## Sc$_3$GaO$_6$ (R$\bar{3}$), non-spin-polarized
DFT-r2SCAN results
bulk modulus: 190 GPa

## Tl3AgTe2 (P21/c), (010) surface
r2SCAN+rVV10 results
surface energy: 0.33 J/m2